Calculated properties

With r2SCAN+rVV10, we obtain for interstitial Co in stibnite Sb2S3 (remark: a lower state may be missing) a no. of unpaired electrons for defect charge +2 of 3, a no. of unpaired electrons for defect charge +1 of 2, a no. of unpaired electrons for defect charge -3 of 0.0, a no. of unpaired electrons for defect charge -5 of 0.0, an on-site magnetic moment of Co in the +2 charge state, integrated over the PAW sphere of 2.32 Bohr magnetons and an on-site magnetic moment of Co in the +1 charge state, integrated over the PAW sphere of 1.73 Bohr magnetons.